r²SCAN+D4 run on (HClO)(Cl2) (No. 4) finished: computed band gap = 2.77 eV
r2SCAN run on La2YNi3Sn3 (No. 12) finished: volume = 22.5 Å³ per atom